Simulation summary

- B2Cu2O6Sr (space group #140), Sc replacing Sr (Sc_Sr), 1 in 4: PET-OMat-S (machine-learned potential) (remark: not the ground state) substitution energy -0.04 eV
- BaInPt2 (space group #166): AM05 (remark: doubtful: it includes the strain energy of another functional's geometry) formation energy -0.59 eV per atom
- Fe2Ni (space group #62), (100) surface, 10.0 Å film: BEEF-vdW magnetic moment 2.02 μB per atom
- HfZr2NbS8 (space group C2/m): r2SCAN+D3(BJ) lattice constant a 13.26 Å, lattice constant b 3.570 Å, lattice constant c 12.43 Å, density 4.551 g/cm³, mean distance to the nearest neighbour 2.514 Å, β of the conventional cell 118.2 °
- Co2PtRh (space group #119), (100) surface, 7.4 Å film: optB88-vdW work function 4.93 eV
- PdSe4Sn (space group #12), two-dimensional crystal, 1 layer: r2SCAN (remark: doubtful: it includes the strain energy of another functional's geometry) formation energy -0.34 eV per atom
- Sr2ZnNAs (space group P21/m), (100) surface, 13.0 Å film: HSE06 ionization energy 2.49 eV
- Br5InNa4, film with its surfaces parallel to the (100) planes, about 14 Å thick ({310} on the underlying cubic axes), with Ag for the outermost Na: optB88-vdW calculated smallest direct gap 2.254 eV
- Ba2Hf2O7Sr (space group #139), neutral Ba-site vacancy (V_Ba), 24-atom cell: r2SCAN net spin moment of the cell 2 μB, largest spin moment on one atom 0.272 μB
- Ag6Mg8Sn (space group #148), (11-20) surface, 8.0 Å film: r2SCAN work function 3.91 eV
- Cu2GeO3 (space group #9): vdW-DF2 (remark: doubtful: the gap is so narrow that the bands may be inverted) electron effective mass 0.61 electron masses
- Al4Fe7Ga (space group #164), (10-10) surface, 10.5 Å film: r2SCAN work function 4.34 eV